Calculated properties

Calculations on GaSn4Te5 (space group Immm) with r2SCAN+rVV10 yield an average imaginary part of the interband relative permittivity (800–2500 nm) of 18.
With r2SCAN, we obtain for Cr₃Pd₁₂Al (space group P4/mmm) a minimum Pd–Al interatomic distance of 2.72 Å, a shortest Pd–Pd bond length of 2.72 Å and a minimum Cr–Pd interatomic distance of 2.74 Å.
Calculations on Co₂₈Al (space group I-43m) with r2SCAN + spin-orbit coupling yield an orbital moment per Al atom (M ∥ a) of -0.003 μB.
With HSE06, we obtain for CsAuO (space group I4/mmm) a calculated minimum direct energy gap of 2.47 eV, a calculated band gap with SOC of 2.38 eV and a calculated minimum direct band gap with spin-orbit coupling of 2.38 eV.